solid Zn(C8H11N2)(tBu) (C8H11N2 has SMILES CC(C)N=Cc1ccc[n-]1), molecular solid, P21/c, 4 f.u. per primitive cell / rev-vdW-DF2 / average Zn–N bond length: 2.047 Å / average Zn–C bond length: 1.990 Å / minimum intermolecular C–C distance: 3.27 Å / minimum intermolecular N–N distance: 3.10 Å / minimum intermolecular N–C distance: 3.21 Å / minimum intermolecular Zn–C distance: 2.80 Å
solid Zn3(C6H12NO)3(Me)3 (C6H12NO has SMILES CC([O-])=NC(C)(C)C), molecular solid, P-1, 2 f.u. per primitive cell / rev-vdW-DF2 / average Zn–N bond length: 2.017 Å / average Zn–O bond length: 2.193 Å / average Zn–C bond length: 1.959 Å / minimum intermolecular O–H distance: 2.45 Å / minimum intermolecular H–H distance: 2.18 Å / minimum intermolecular C–H distance: 2.79 Å
solid Zn(C19H27N2)(Me) (C19H27N2 has SMILES c1ccc([N-]C2CCCCC2)c(=NC2CCCCC2)cc1), molecular solid, P-1, 4 f.u. per primitive cell / rev-vdW-DF2 / average Zn–N bond length: 1.982 Å / average Zn–C bond length: 1.945 Å / minimum intermolecular C–H distance: 2.69 Å / minimum intermolecular H–H distance: 2.20 Å / minimum intermolecular C–C distance: 3.36 Å / minimum intermolecular Zn–C distance: 3.53 Å